Calculated properties

| formula | system | functional | remark | result |
|---|---|---|---|---|
| cluster of 6 Ru atoms on freestanding single-layer MoS2 with one S vacancy per 16 top-layer S sites | putative global minimum, unreacted with the surface | r2SCAN+rVV10 | this method missed its lab check | energy per atom relative to the bulk metal 2.09 eV; binding energy per atom against free atoms (positive if bound) 4.58 eV |
| α-Al2O3 | oxygen divacancy (V_O–V_O), charge +1, spin 1/2, about Ci symmetry, nucleus: O with 4 Al at 1.87 to 1.96 Å, 3.22 Å from the atom with the most spin, mean of 2 alike | PBEsol on HSE06 geometries | - | isotropic ¹⁷O hyperfine coupling a -13.0 MHz; axial ¹⁷O hyperfine coupling b (A∥ = a + 2b) -2.80 MHz; quadrupole coupling eQVzz/h of ¹⁷O 2.72 MHz; net spin on the atom (in its Voronoi cell) 0.023 electrons |
| interstitial O in amorphous In-Zn-O with an In/Zn atomic ratio of 2/1 | mean over sites, Fermi level at the conduction band minimum, against ½O2 | HISS | a learned potential made the glass; not checked against measurements, and a related check on crystals missed | formation energy (charge 0) 0.63 eV; formation energy (charge -2) -1.29 eV |
| W(110) with 0.9 I/nm² on the terrace | etch step *WI3 + *I → WI4(g) (the W is an adatom, and takes I from the terrace), simulation cell with a 1.13 nm² cross-section parallel to the surface | rev-vdW-DF2//r2SCAN+rVV10 | not checked against measurements; the initial surface has a lower form | reaction energy (to the adsorbed product in its lowest form found) 0.29 eV |
| an isolated pair of neutral Rh and Cd atoms | lowest electronic state found, spin-unrestricted | scalar-relativistic r2SCAN | spin-contaminated, so the true ground state's may differ | net number of unpaired spins (1 Å apart) 1; net number of unpaired spins (1.1 Å apart) 1; net number of unpaired spins (1.2 Å apart) 1; net number of unpaired spins (2.4 Å apart) 1 |
| gas-phase dissociative electron attachment e⁻ + SiH3(OSiMe3) → SiH2(OSiMe3)⁻ + H | - | ωB97M-V//ωB97X-D3(BJ) | not checked against measurements | thermochemical threshold energy at 0 K 2.56 eV |
| reduced-density amorphous InGaZnO4 (ρ = 5.53 g cm⁻³) | O atom (of a hydroxyl; neighbours Zn at 2.09 Å (which has 4 O), In at 2.11 Å (5 O), In at 2.27 Å (5 O); H at 0.970 Å; 0.97 Å from the defect) at an O vacancy holding two H (charge +2; as one H on metal and a hydroxyl; the missing O was bonded to 1 In, 1 Ga and 1 Zn; nearest metals Zn at 1.9 Å, In at 2.1 Å, Ga at 2.7 Å, Zn at 3.4 Å and Zn at 3.4 Å) | r2SCAN ΔSCF | a learned potential made the glass; without the cell's charged background, about 0.2 eV higher per unit of positive charge | core-level O 1s binding-energy shift (relative to its element's mean in the defect-free film) 1.95 eV |
| Cl interstitial in amorphous In-Ga-Zn-O (In:Ga:Zn = 1:4:1) | Fermi energy at EC, chemical potential set by ½Cl2 | HSE06 hybrid DFT | a learned potential made the glass; not checked against measurements | standard deviation over sites of the formation energy (charge -1) 0.45 eV |
| clean Cu(100) | ordered monolayer of the carboxylic acid C19H38O2 (R-COOH → RCOO* + ½ H2, R = octadecyl), molecular coverage 3.94 nm⁻², 1 per periodic cell | rev-vdW-DF2 | this kind of calculation missed its lab check; such tilts were far too large | tilt of the tails from the surface normal 47 degrees |
| amorphous In-Zn oxide (In:Zn = 1:3) | O atom (bonded to 2 In and 2 Zn; 3.41 Å from the defect) at interstitial H (charge -1; as H on metal; nearest metals Zn at 1.7 Å, In at 1.9 Å, Zn at 2.6 Å, Zn at 2.8 Å and Zn at 3.2 Å) | r2SCAN meta-GGA | not checked against measurements; a learned potential made the glass; usually not the lowest form at this charge; without the cell's charged background, about 0.2 eV higher per unit of positive charge; with the core hole its sign may differ | initial-state O 1s binding-energy shift (relative to its element's mean in the defect-free film) 0.08 eV; initial-state O 1s binding-energy shift (relative to the same atom without the defect) 0.08 eV |
| bare CoSi2(111), ending in a Si-Co-Si trilayer | Cl atom (bonded to Si and Co of the surface) of reacted SiH2Cl2 (split into ClH2Si (on Co and Si) and Cl (on Co and Si)), coverage 0.91 per nm² | r2SCAN+rVV10 | other products may be lower | bond length Cl-Si (to the surface) 2.18 Å; bond length Cl-Co (to the surface) 2.36 Å; height above the adsorbate-free surface's top heavy atom 1.7 Å |
| amorphous HfO2 film surface with an areal OH density of 6.7/nm² | MoO2Cl2 adsorbed, cell footprint 1.19 nm² | transition-state theory on optB88-vdW//r2SCAN+rVV10 | not checked against measurements; one patch of a glass that a learned potential made | Arrhenius activation energy of molecular desorption (250 °C) 1.59 eV; log10 of the rate constant of molecular desorption in s⁻¹ (150 °C) -0.6; log10 of the rate constant of molecular desorption in s⁻¹ (250 °C) 3.0; log10 of the rate constant of molecular desorption in s⁻¹ (350 °C) 5.5; log10 of the rate constant of molecular desorption in s⁻¹ (450 °C) 7.2 |
| amorphous phase of In-Ga-Zn-O with 10:1:1 cation stoichiometry | O atom (bonded to 3 In; 2.96 Å from the defect) at an O vacancy (charge +2; the missing O was bonded to 3 In; nearest metals In at 2.3 Å, In at 2.3 Å, In at 2.5 Å, In at 3.1 Å and In at 3.2 Å) | r2SCAN meta-GGA | not checked against measurements; a learned potential made the glass; without the cell's charged background, about 0.2 eV higher per unit of positive charge; with the core hole its sign may differ | initial-state O 1s binding-energy shift (relative to its element's mean in the defect-free film) 0.01 eV; initial-state O 1s binding-energy shift (relative to the same atom without the defect) 0.23 eV |
| lone sodium atom on a free-standing one-layer 1T-ZrS2 membrane with two S vacancies, one in each face and as near each other as possible | where the adatom comes to rest | r2SCAN+rVV10 | the spin state depends on the k-mesh | Hirshfeld moment of Na 0.00 μB; net spin moment 1 μB |
| wurtzite-type ZnO with magnesium substituted on 16.7% of the cation sites | uniform switching path through layered-hexagonal, (0001) film, ε_biax = +1%, one quasirandom Zn40Mg8O48 cell | HSE06 on r2SCAN+rVV10 geometries | - | calculated band gap (at the transition state) 3.31 eV |
| beta-Ga2O3 | C substitutional on O adjacent to a N substitutional on O (C_O–N_O), charge +3, on the O site with 3 Ga at 1.84 to 1.94 Å, atom: N with 1 C at 1.29 Å and 2 Ga at 1.97 to 2.06 Å, part of the defect | r2SCAN ΔSCF | such values missed their lab check | core-level N 1s binding-energy shift (relative to N on O's site at charge -1) 3.61 eV; initial-state part of the N 1s shift (relative to N on O's site at charge -1) 3.31 eV; final-state (screening) part of the N 1s shift (relative to N on O's site at charge -1) 0.30 eV |